{"formula": "tetragonal Dy2AsO2", "sg": "No. 139", "xc": "SevenNet-l3i5 (machine-learned potential)", "remark": "without LO-TO splitting", "highest Γ-point phonon frequency [1/cm]": 550}